First-principles data

We ran GGA-PBEsol on orthorhombic Ga6InAs5Sb2 (Imm2) (-1% (001) biaxial strain) and found that its atomic volume is 24.8 A^3/atom.